DFT results

ScCu2 (I4/mmm) by r²SCAN+D3 -> cell volume per atom 14.5 Å³ per atom